compound & space group & theory & remark & E_f [eV/atom] & measured \\
\hline
In3Al2As2Sb3 & Imm2 & r²SCAN & - & -0.30 & - \\
ordered CaZnS1.25Se0.75 & No. 156 & r²SCAN & - & -1.41 & - \\
Ru2Si & No. 225 & HSE & doubtful: it includes the strain energy of another functional's geometry & -0.14 & - \\
RuVHf2 & No. 123 & r²SCAN & not the ground state & -0.41 & - \\
rock-salt ZrC & Fm-3m & AM05 & - & -0.95 & formation enthalpy -47.7 kcal/mol (298 K) \\
ordered SrLiSi0.5Ge0.5 & No. 99 & LDA & - & -0.46 & - \\
Al3W8C & No. 89 & rSCAN & doubtful: it includes the strain energy of another functional's geometry & 0.29 & - \\
Ta2VSi2Ge & Cmmm & LDA & doubtful: it includes the strain energy of another functional's geometry & -0.22 & - \\